With HISS, we obtain for the (001) facet of Rb<sub>2</sub>VSe<sub>5</sub> [C2, no. 5] (film 14.8 angstroms in thickness) (remark: not the ground state; doubtful: this k-mesh is coarse for a metal) an electron affinity (EA) of 4.3 eV.
Calculations on the (001) facet of La<sub>4</sub>Y<sub>4</sub>Sc [I4/mmm, no. 139] (film 5.1 angstroms in thickness) with r2SCAN meta-GGA (remark: doubtful) yield a mean density of states in a window of roughly ±0.2 eV centred on E<sub>F</sub> of 1.958 states/eV per atom.
With r2SCAN meta-GGA, we obtain for In<sub>Sb</sub><sup>0</sup> in ordered InAs<sub>0.5</sub>Sb<sub>0.5</sub> [Pmc2<sub>1</sub>, no. 26] (pure-element reservoirs, 32-atom supercell) an E<sub>f</sub> of 1.6 eV.
Calculations on the (100) facet of CaRhAsF [P4/nmm, no. 129] (film 10.0 angstroms in thickness) with SOGGA (remark: doubtful: it includes the strain energy of another functional's geometry) yield a surface energy of 1.0 J/m^2.